α-AlF3 in R-3c, (10-10) surface; DFT-r2SCAN; surface energy per unit area 1.1 J m-2
cubic HfMo2 in Fd-3m, (100) surface plane; DFT-r2SCAN; surface energy per unit area 2.9 J m-2
rhombohedral Ti2TaB6 in R-3m, (10-12) surface plane; DFT-r2SCAN; surface energy per unit area 2.9 J m-2
orthorhombic Ti2TaO2N in Amm2, (111) surface plane; DFT-r2SCAN; surface energy per unit area 2.1 J m-2